crystal & space group & system & method & result & experimental value \\
\hline
trigonal zirconium tantalum tin sulfide ZrTaSnS$_{6}$ & P3m1 & 3 GPa & rVV10 & lowest optical phonon frequency at Γ (imaginary shown as negative) 32.41 cm^-1 & - \\
rhombohedral bismuth ferrite & - & -1% [0001] uniaxial strain & DD-PBE0 & magnetization M 0.00 μB/atom & BiFeO3 (perovskite): saturation moment per atom = 0.01 μB (in a saturating field, 5 K, weak ferromagnetism of canted antiferromagnet, epitaxial film, SQUID magnetometry) \\